DFT results

compound, space group, case, functional, superconducting temperature by isotropic Eliashberg theory [K]
tetragonal Ni4CuAl3, P4/mmm, -, isotropic Eliashberg theory in r²SCAN, 0.0
Ti5Si3, P63/mcm, -, isotropic Eliashberg theory in r²SCAN, 0.0
Sc2TiN3, P-3m1, spin-orbit: if heavy, isotropic Eliashberg theory in r²SCAN, 0.4
monoclinic Ca2Au7Al3, P2/m, -, isotropic Eliashberg theory in r²SCAN, 2.5
monoclinic Ti2V3C5, C2/m, -, isotropic Eliashberg theory in PBEsol, 6.9
orthorhombic LaCu2Ga5, Immm, -, isotropic Eliashberg theory in r²SCAN, 0.4
tetragonal Y5SiS4, I4/m, -, isotropic Eliashberg theory in r²SCAN, 0.1
monoclinic Sc2Hf3N4, C2/m, -, isotropic Eliashberg theory in r²SCAN, 1.9
La2SbO, P4/nmm, -, isotropic Eliashberg theory in r²SCAN, 0.4
monoclinic Y6As5S, C2/m, -, isotropic Eliashberg theory in r²SCAN, 0.0
MgZr3C2, P63/mmc, -, isotropic Eliashberg theory in r²SCAN, 0.0
YMgCu4, F-43m, -, isotropic Eliashberg theory in r²SCAN, 0.0